Computed values

With DFT (r2SCAN), we obtain for interstitial H in zinc-blende InAs in F-43m (charge +1) (remark: the host's gap nearly or wholly closes in this functional; rough, as an atom is too loosely held to be harmonic) a stretching force constant between H and As (the nearest As) of 14.6 eV/Å², a stretching force constant between H and In (the nearest In) of 0.5 eV/Å² and a stretching force constant between H and In (the 2nd to 4th nearest In) of 0.0 eV/Å².
With hybrid DFT (HSE06), we obtain for a H interstitial in AlAs (aluminium arsenide) (defect charge of +1) (remark: rough, as an atom is too loosely held to be harmonic) a stretching force constant between H and As (the nearest As) of 13.5 eV/Å², a stretching force constant between H and Al (the nearest Al) of 1.2 eV/Å², a stretching force constant between H and Al (the 2nd to 3rd nearest Al) of 0.1 eV/Å², a stretching force constant between H and Al (the 4th nearest Al) of 0.0 eV/Å², a stretching force constant between H and As (the 2nd nearest As) of 0.5 eV/Å² and a stretching force constant between H and As (the 3rd to 4th nearest As) of 0.5 eV/Å².